Simulation summary

Q: What does r2SCAN+rVV10 give for C$_{28}$H$_{40}$NiO$_{2}$P$_{2}$ in No. 2?
A: The Ni-site V$_{zz}$ is 12.5 ×10²¹ V/m², the EFG asymmetry (Ni) is 0.70, the magnitude of the Ni quadrupole coupling constant is 49.1 MHz, the highest Ni NQR frequency is 26.5 MHz, the P-site V$_{zz}$ is -7.11 ×10²¹ V/m² and the EFG asymmetry (P) is 0.10.